We ran MACE-MPA-0 (machine-learned potential) on CaYSe2 [P4/mmm] and found that its Voigt–Reuss–Hill shear modulus is 38.85 GPa, its Hill Young's modulus EH is 96.39 GPa, its c11 is 109.1 GPa, its c12 is 57.01 GPa, its c13 is 20.40 GPa and its c33 is 143.2 GPa.
When hexagonal CsAgTe [P6_3/mmc] is calculated with SevenNet-l3i5 (machine-learned potential), the Voigt–Reuss–Hill shear modulus is 10.57 GPa, the Hill Young's modulus EH is 26.75 GPa, the c11 is 48.83 GPa, the c12 is 19.62 GPa, the c13 is 7.67 GPa and the c33 is 22.00 GPa.
We ran PET-OMat-S (machine-learned potential) on tetragonal In2GaBi3 [I-4m2] and found that its Voigt–Reuss–Hill shear modulus is 14.94 GPa, its Hill Young's modulus EH is 38.87 GPa, its c11 is 56.04 GPa, its c12 is 16.09 GPa, its c13 is 25.86 GPa and its c33 is 44.54 GPa.
When trigonal Hf2W3CN4 [P3m1] is calculated with PET-OMat-S (machine-learned potential), the Voigt–Reuss–Hill shear modulus is 189.1 GPa, the Hill Young's modulus EH is 473.5 GPa, the c11 is 586.6 GPa, the c12 is 170.0 GPa, the c13 is 170.6 GPa and the c33 is 673.5 GPa.
We ran PET-OMAD-S (machine-learned potential) on hexagonal KAgTe [P-6m2] and found that its Voigt–Reuss–Hill shear modulus is 13.76 GPa, its Hill Young's modulus EH is 35.08 GPa, its c11 is 73.93 GPa, its c12 is 34.28 GPa, its c13 is 7.13 GPa and its c33 is 27.90 GPa.
When tetragonal Zr2MoRh [P4/mmm] is calculated with SevenNet-l3i5 (machine-learned potential), the Voigt–Reuss–Hill shear modulus is 21.15 GPa, the Hill Young's modulus EH is 60.70 GPa, the c11 is 193.7 GPa, the c12 is 140.3 GPa, the c13 is 136.9 GPa and the c33 is 186.8 GPa.
We ran PET-OMat-S (machine-learned potential) on Al3Ga2N4P [Imm2] and found that its Voigt–Reuss–Hill shear modulus is 87.66 GPa, its Hill Young's modulus EH is 218.9 GPa, its highest phonon frequency at q = 0 for the cell used in the calculation is 695.0 cm^-1, its formation energy referenced to the Imm2 phases of Al5N4P and Ga5N4P is -5.056 meV per atom, its VRH Poisson's ratio is 0.249 and its HV (empirical estimate) is 13.24 GPa.
We ran PET-OMat-S (machine-learned potential) on tetragonal ordered Cs0.5Rb0.5HCl2 [I422] and found that its Voigt–Reuss–Hill shear modulus is 5.15 GPa, its Hill Young's modulus EH is 13.34 GPa, its c11 is 17.68 GPa, its c12 is 10.72 GPa, its c13 is 6.38 GPa and its c33 is 16.38 GPa.
When tetragonal LaRh2Si2C [I4/mmm] is calculated with MACE-MPA-0 (machine-learned potential), the Voigt–Reuss–Hill shear modulus is 61.13 GPa, the Hill Young's modulus EH is 161.6 GPa, the c11 is 213.3 GPa, the c12 is 129.9 GPa, the c13 is 101.3 GPa and the c33 is 266.9 GPa.
We ran PET-MAD-S 1.6 (machine-learned potential) on tetragonal Mg2SiTe4 [I-42m] and found that its Voigt–Reuss–Hill shear modulus is 10.76 GPa, its Hill Young's modulus EH is 28.12 GPa, its c11 is 38.93 GPa, its c12 is 12.00 GPa, its c13 is 21.57 GPa and its c33 is 29.95 GPa.
We ran PET-OMat-S+D3(BJ) (machine-learned potential) on tetragonal SrSiN2 [I-42d] and found that its Voigt–Reuss–Hill shear modulus is 74.57 GPa, its Hill Young's modulus EH is 189.4 GPa, its c11 is 306.3 GPa, its c12 is 61.56 GPa, its c13 is 105.2 GPa and its c33 is 142.0 GPa.
When cubic KBaV2O6 [Fm-3m] is calculated with PET-OMat-S (machine-learned potential), the Voigt–Reuss–Hill shear modulus is 106.8 GPa, the Hill Young's modulus EH is 261.9 GPa, the c11 is 284.8 GPa, the c12 is 96.61 GPa, the c44 is 116.2 GPa and the VRH Poisson's ratio is 0.226.
We ran PET-OMAD-S (machine-learned potential) on trigonal GaBP2 [P3m1] and found that its Voigt–Reuss–Hill shear modulus is 66.80 GPa, its Hill Young's modulus EH is 165.7 GPa, its c11 is 182.7 GPa, its c12 is 68.77 GPa, its c13 is 42.26 GPa and its c33 is 297.3 GPa.
We ran PET-OMat-S (machine-learned potential) on rhombohedral Ti2V3Mn [R-3m] and found that its Voigt–Reuss–Hill shear modulus is 45.90 GPa, its Hill Young's modulus EH is 125.5 GPa, its c11 is 208.5 GPa, its c12 is 122.0 GPa, its c13 is 126.3 GPa and its c33 is 250.9 GPa.
We ran PBEsol on rhombohedral SrIn2SnO6 [R-3] and found that its Voigt–Reuss–Hill shear modulus is 48.46 GPa, its Hill Young's modulus EH is 123.9 GPa, its c11 is 226.3 GPa, its c12 is 85.07 GPa, its c13 is 39.80 GPa and its c33 is 117.0 GPa.
When rhombohedral ScZn3AlO6 [R3m] is calculated with MACE-MPA-0 (machine-learned potential), the Voigt–Reuss–Hill shear modulus is 55.67 GPa, the Hill Young's modulus EH is 149.4 GPa, the c11 is 243.2 GPa, the c12 is 122.3 GPa, the c13 is 105.8 GPa and the c33 is 265.7 GPa.
We ran SevenNet-0 (machine-learned potential) on tetragonal LuCuOTe [P4/nmm] and found that its Voigt–Reuss–Hill shear modulus is 25.24 GPa, its Hill Young's modulus EH is 68.52 GPa, its c11 is 137.4 GPa, its c12 is 60.09 GPa, its c13 is 54.07 GPa and its c33 is 113.1 GPa.
When monoclinic Mg5VO6 [C2/m] is calculated with MACE-MPA-0 (machine-learned potential), the Voigt–Reuss–Hill shear modulus is 96.76 GPa, the Hill Young's modulus EH is 237.6 GPa, the VRH Poisson's ratio is 0.228, the speed of sound (longitudinal, polycrystalline) is 8.585 km s⁻¹, the S-wave velocity of the polycrystalline material is 5.096 km s⁻¹ and the elastic Debye temperature θD is 780.6 K.
When orthorhombic ordered Hf0.25Zr0.75Pd2 [Immm] is calculated with PET-MAD-S 1.6 (machine-learned potential), the Voigt–Reuss–Hill shear modulus is 28.38 GPa, the Hill Young's modulus EH is 79.98 GPa, the highest phonon frequency at q = 0 for the cell used in the calculation is 199.9 cm^-1, the formation energy referenced to the I4/mmm phases of HfPd2 and ZrPd2 is 1.182 meV per atom, the VRH Poisson's ratio is 0.409 and the speed of sound (longitudinal, polycrystalline) is 4.174 km s⁻¹.
When AgIn3Sb2Te2 [P-4m2] is calculated with optB88-vdW, the Voigt–Reuss–Hill shear modulus is 13.51 GPa, the Hill Young's modulus EH is 36.04 GPa, the c11 is 58.24 GPa, the c12 is 20.42 GPa, the c13 is 30.03 GPa and the c33 is 47.58 GPa.
We ran SevenNet-0 (machine-learned potential) on tetragonal Ru2PdSi2 [P4/mbm] and found that its Voigt–Reuss–Hill shear modulus is 40.97 GPa, its Hill Young's modulus EH is 115.0 GPa, its c11 is 233.0 GPa, its c12 is 178.8 GPa, its c13 is 173.2 GPa and its c33 is 289.2 GPa.
When B2NP [P3m1] is calculated with PBEsol, the Voigt–Reuss–Hill shear modulus is 192.6 GPa, the Hill Young's modulus EH is 449.1 GPa, the c11 is 468.7 GPa, the c12 is 93.30 GPa, the c13 is 61.42 GPa and the c33 is 664.0 GPa.
When rhombohedral Na3InI6 [R-3] is calculated with PET-OMAD-S (machine-learned potential), the Voigt–Reuss–Hill shear modulus is 4.45 GPa, the Hill Young's modulus EH is 11.94 GPa, the c11 is 15.90 GPa, the c12 is 7.95 GPa, the c13 is 11.43 GPa and the c33 is 23.59 GPa.
When orthorhombic zinc tin trioxide [Amm2] is calculated with MACE-MPA-0 (machine-learned potential), the Voigt–Reuss–Hill shear modulus is 22.62 GPa, the Hill Young's modulus EH is 61.27 GPa, the VRH Poisson's ratio is 0.354, the speed of sound (longitudinal, polycrystalline) is 4.748 km s⁻¹, the S-wave velocity of the polycrystalline material is 2.255 km s⁻¹ and the elastic Debye temperature θD is 291.9 K.